First-principles data

RPBE ΔSCF on r2SCAN+rVV10 geometries run on uncovered (0001) face of titanium, surface Ti atom (bonded to 9 Ti, and to O, F and C of the adsorbate; level with the adsorbate-free surface's top heavy atom) beside reacted hexafluoroacetylacetone (enol) (split into C5HF4O2 (on Ti), 2 × F (on Ti) and H (on Ti)), at a coverage of 0.84/nm² (remark: its lab check passed, but had no case like this; other products may be lower) finished: core-level Ti 2p3/2 binding energy (from the Fermi level, calibrated to one measured line) = 454.03 eV, core-level Ti 2p3/2 binding-energy shift (relative to the substrate's own line) = 0.30 eV
PBEsol ΔSCF on r2SCAN+rVV10 geometries run on hydroxylated anatase TiO2 (001) facet with 4.7 singly coordinated OH groups per nm², surface Ti atom (bonded to 5 O, and to N of the adsorbate; 1.6 Å below the adsorbate-free surface's top heavy atom) beside intact adsorbed 1,2,4-triazole, at a coverage of 0.78/nm² (remark: the real surface's full reconstruction is left out; its calibration, in a metal, may not carry over; less sure for a transition metal in a compound) finished: core-level Ti 2p3/2 binding energy (from the vacuum level of the adsorbate-free surface, calibrated to one measured line) = 463.09 eV